compound	symmetry	system	method	remark	result
ZnBi	Pbca	(010)-oriented surface, 7.9 Å film	revPBE+D3(BJ)	-	E_vac − E_VBM 4.15 eV
tetragonal rutile VO2	-	-	LAK	-	DOS near E_F (about ±0.4 eV) 0.430 states/eV per atom; spin polarization near the Fermi level 99.76 %; maximum site-projected spin moment 1.117 μB
ScInGaAl2N5	Cm	-	DFT (LDA)	doubtful: it includes the strain energy of another functional's geometry	alloy formation enthalpy from the Imm2 parent compounds In2GaAl2N5 and Sc2GaAl2N5 -4.887 meV/atom
SrPdCdGa2	P4/nmm	(100) surface, 4.4 Å film	DFT-PBEsol	-	E_surf 0.91 J m⁻²
InGaNAs	R3m	neutral vacant Ga site (Va_Ga), 28-atom cell	optB88-vdW	-	DOS near E_F (about ±0.4 eV) 0.174 states/eV per atom
Sb2As2P3I3	-	two-dimensional structure	HSE06@PBE	doubtful	E_vac − E_VBM 5.70 eV
CsK3Se6	Cm	-	PET-OMAD-S+D3(BJ) (machine-learned potential)	-	atomic volume 28.5 Å^3/atom
Mg4SnSi3N8	C2	neutral vacant Mg site (Va_Mg) (site 3 of 3), 32-atom cell	DFT-PBE	-	mean outward NN displacement Δr around the defect 0.092 Å; maximum change in position of a host atom 0.140 Å